* titanium(III) nitride (space group Fm3̄m, No. 225), S at a vacancy trap on the Ti sublattice, S next to 2 N, including the vacancy's formation, S taken from S2 gas, removed Ti referred to the pure element: r2SCAN meta-GGA (remark: not checked against measurements) solution energy E_sol excluding zero-point energy 7.68 eV, solution energy E_sol including zero-point energy 7.73 eV
* amorphous 3:1:1 indium-gallium-zinc oxide, O atom (of a hydroxyl; neighbours In at 2.14 Å (which has 4 O), In at 2.25 Å (6 O), In at 2.40 Å (6 O); H at 0.990 Å; 0.99 Å from the defect) at interstitial H (charge +1; as a hydroxyl; nearest metals In at 2.6 Å, In at 2.7 Å, In at 2.8 Å, Ga at 2.8 Å and In at 3.0 Å): r2SCAN meta-GGA (remark: not checked against measurements; a learned potential made the glass; without the cell's charged background, about 0.2 eV higher per unit of positive charge; with the core hole its sign may differ) initial-state O 1s core-level binding energy shift relative to the O average in the defect-free film 1.12 eV, O 1s binding energy shift in the initial-state approximation, relative to the same atom without the defect 1.56 eV
* alpha-quartz silicon(IV) oxide (space group P3₂21, No. 154), As–P complex (As_Si–P_Si), charge +1, spin 1/2, about C1 symmetry, nucleus: Si with 4 O at 1.60 to 1.64 Å, 3.19 Å from the atom with the most spin: HSE06 hybrid DFT (remark: this charge is never the stable one; the isotropic part lacks core polarization) ²⁹Si isotropic hyperfine coupling constant -24.6 MHz, anisotropic ²⁹Si hyperfine constant b (A∥ = a + 2b) -1.87 MHz
* amorphous-phase Ga₂O₃, 72 Ga atoms, defect-free, quenched sample 1: LAK on r2SCAN geometries (remark: such values missed their lab check; a learned potential made the glass) absolute gallium-71 quadrupolar coupling C_Q averaged over all gallium atoms 16.2 MHz, mean gallium-71 quadrupolar coupling magnitude C_Q for the 33 atoms with 4 oxygen nearest neighbours 16.8 MHz, mean gallium-71 quadrupolar coupling magnitude C_Q for the 34 atoms with 5 oxygen nearest neighbours 15.8 MHz, mean gallium-71 quadrupolar coupling magnitude C_Q for the 5 atoms with 6 oxygen nearest neighbours 14.5 MHz
* ferroelectric orthorhombic hafnium(IV) oxide, Si substituting for Hf (Si_Hf), in its lowest form at each charge: DD-r2SCAN (remark: not checked against measurements) defect relaxation volume for q = 0 -3.2 Å3, dE_f/dε for biaxial strain in the (001) plane, tension positive, q = 0 17 meV/%, strain derivative of the defect formation energy under uniaxial tension along [100], charge state 0 -74 meV/%
* gas-phase reaction GeMe(NH2)3 → GeMe(NH2)2 + NH2: CCSD(T)//PBE0-D3(BJ) (remark: not checked against measurements) bond dissociation enthalpy, ΔH_298 372.8 kJ/mol
* Lu-doped wurtzite GaN with Lu on 8.33% of cation sites, stress-free, one quasi-random Ga44Lu4N48 cell: DFT-LDA (remark: the same calculation in r2SCAN+rVV10 missed its lab check) high-frequency dielectric constant perpendicular to the c axis 5.83, out-of-plane optical dielectric constant (parallel to c) 6.00
* gas-phase dissociative ionization e⁻ + InCl3(OMe2) → InCl2(OMe2)⁺ + Cl + 2 e⁻: B2GP-PLYP-D3(BJ)//ωB97X-D3(BJ) (remark: not checked against measurements) thermochemical onset at 0 K 10.83 eV